Simulation summary

[r2SCAN meta-GGA] MgTi (P4/nmm), Sn at the Mg position, substitution level 1/18: substitution energy = -0.59 eV
[HSE06 hybrid DFT] AuCu2GeTe4 (I-42m), Br at the Te position, substitution level 1/16 (remark: doubtful: it includes the strain energy of another functional's geometry): substitution energy = -0.40 eV